DFT results

orthorhombic Ga2Co3Ni3 (space group No. 47); GGA-PBEsol; maximum distance from Ga to its first-shell neighbors 2.538 Å